DFT results

Task: estimate the DD-r2SCANH result for neutral As on the P site (AsP) (site 1 of 6) in Ga3Al5P6As2 [Pm] (periodic cell with 32 atoms).
Answer: theoretical widest gap near the Fermi level 2.167 eV and theoretical gap between filled and empty levels 2.167 eV

Task: estimate the SevenNet-l3i5 (machine-learned potential) result for FeCo4Sb4 [I4/m] (remark: doubtful: the cell and its end members may not have kept one structure).
Answer: energy of mixing from Fe5Sb4 and Co5Sb4 in the I4/m structure -24.23 meV/atom

Q: What does r2SCAN give for a neutral missing Ti atom (VTi) in MgTi2Pd9 [P4/mmm] (periodic cell with 48 atoms)?
A: The density of states within about 0.4 eV of the Fermi level is 0.716 states/eV per atom.

Task: estimate the BEEF-vdW result for Al on the Ge site (AlGe) (next to 6 Fe and 3 Mn) in MnFeGe [P31m] (1 out of 9).
Answer: density of states within about 0.4 eV of the Fermi level 0.765 states/eV per atom, spin polarisation near the Fermi level -38.02 %, net spin moment of the cell 43.99 μB and largest spin moment on one atom 3.116 μB